First-principles data

formula, symmetry, case, theory, result
In2PbF4, No. 139, -, rev-vdW-DF2, onset of the high-absorption region (α ≥ 10/μm) 2.407 eV; reflectance at 589 nm 25.14 %; RI at 589 nm 3.011; extinction coefficient κ (λ = 589 nm) 0.019; RI at 193 nm 1.532; extinction coefficient κ (λ = 193 nm) 0.918
Mg4Pd3Cu, Cmmm, -, HSE12s, density of states within about 0.4 eV of the Fermi energy 0.295 states/eV per atom
La3Tl, No. 221, -, PBEsol, formation energy from the elements -0.28 eV/atom
AgAuCu4, No. 12, uniaxially strained by -1% along [010], r²SCAN, a-axis length 11.55 Å; unit-cell edge length b 3.640 Å; length of lattice vector c 7.709 Å; theoretical density 11.45 g/cm3; mean distance to the closest neighbouring atom 2.588 Å; min. Cu–1NN distance 2.561 Å
RuGe3O8, No. 71, -, SevenNet-l3i5 (machine-learned potential), formation energy from the elements -1.40 eV/atom
TiV2NbO8, No. 10, P = 5 GPa, HSE06, magnetization M 0.25 μB/atom
MoO3 (molybdic anhydride), No. 63, "(100) in-plane biaxial strain of +1.6%, no out-of-plane cell relaxation", rev-vdW-DF2, strain energy per atom 3.015 meV per atom; average in-plane stress (σ_xx + σ_yy)/2 (tensile > 0) 2.764 GPa
Y6Ir4AgAu, I4/mmm, -, PBEsol, density of states within about 0.4 eV of the Fermi energy 0.576 states/eV per atom